We ran RPBE at r2SCAN's lattice on Cl on C's site next to Si on C's site in 4H-SiC (P63mc) (4H polytype, charge +2, Cs symmetry) and found that its mean distance from Si to 4 Si neighbours (for the defect's Si) is 2.145 Å.